Simulation summary

Calculations on Ni2Zn [Immm] with r2SCAN yield a ΔE<sub>f</sub> of -0.1 eV per atom.
With PBEsol, we obtain for orthorhombic Lu<sub>4</sub>AsTe<sub>3</sub> [Cmmm] a ΔE<sub>f</sub> of -1.3 eV per atom.
Calculations on TaNbWS6 [Cm] with LDA yield a ΔE<sub>f</sub> of -1.1 eV per atom.
Calculations on orthorhombic Cd<sub>2</sub>GeSe<sub>4</sub> [Aem2] with MACE-MPA-0 (machine-learned potential) yield a ΔE<sub>f</sub> of -0.4 eV per atom.
Calculations on monoclinic Hf<sub>2</sub>TaS<sub>5</sub>Te [Cm] with r2SCAN+D3(BJ) yield a ΔE<sub>f</sub> of -1.5 eV per atom.
Calculations on tetragonal Au<sub>2</sub>CuIn [P4/mmm] with HSE06 (remark: doubtful: it includes the strain energy of another functional's geometry) yield a ΔE<sub>f</sub> of -0.1 eV per atom.
With SevenNet-0 (machine-learned potential), we obtain for Ir7In [Fm-3m] a ΔE<sub>f</sub> of 0.0 eV per atom.
Calculations on tetragonal Pd<sub>2</sub>CuIn<sub>2</sub> [I4/mmm] with PBEsol yield a ΔE<sub>f</sub> of -0.3 eV per atom.